DFT results

Calculations on GeSi₇C₈ [F4̄3m, cubic] (with the lattice vectors of SnSi₇C₈) with DFT (LDA) yield a calculated smallest direct gap of 1.417 eV.
With RPA@r2SCAN, we obtain for Sc₂NO [R3̄m, rhombohedral] a formation enthalpy of -2.67 eV atom⁻¹.